- Hf3Pt2NiGe3 (space group P3m1): DFT (PBEsol) electron band mass 0.99 m_0
- Ru2FeAl (space group No. 225), +0.8% biaxial strain in the (110) plane: DFT (LDA) (remark: not the ground state) element-resolved orbital moment for the most magnetic element 0.081 Bohr magnetons, ΔE vs. the undeformed cell 2.405 meV/atom, mean biaxial stress (tension positive) 3.776 GPa
- Sc3In2N5 (space group No. 71): DFT (r2SCAN) electron band mass 0.34 m_0
- K2NiF4-type Ca2SiO4, at 16 GPa: DFT (r2SCAN) hole eff. mass (directional harmonic avg.) 1.039 m_0
- TlCoCl3 (space group No. 194), spins up-up-down-down: MS-B86bl largest local spin magnetic moment μ_spin 2.577 Bohr magnetons, ΔE with respect to the parallel-spin start -31.48 meV per Co atom
- TiSe2 (space group No. 136): DFT (LDA) average DOS within approximately ±0.2 eV of the Fermi level 0.232 states/eV per atom
- Hf2Mo3N4 (space group No. 164): DFT (r2SCAN) formation energy per atom -0.99 eV/atom
- Ir2CuAl4 (space group R-3m), +0.5% biaxial strain in the (0001) plane: DFT (r2SCAN) average DOS within approximately ±0.2 eV of the Fermi level 0.228 states/eV per atom, ΔE vs. the undeformed cell 0.807 meV/atom, mean biaxial stress (tension positive) 1.840 GPa
- Nb2MoO8 (space group Cmm2), at 5 GPa: DFT (PBEsol) electron band mass 1.16 m_0
- HfSnSi4CGe5 (space group No. 146): optB86b-vdW average DOS within approximately ±0.4 eV of the Fermi level 0.449 states/eV per atom
- Ge2Sn3ZnO6 (space group No. 99), at 0.5 GPa: hybrid DFT (HSE06) theoretical band gap Eg 1.22 eV
- C2H8ClNOGe (space group P-1), at 4.5 GPa: DD-r2SCANH theoretical Eg (direct) 7.435 eV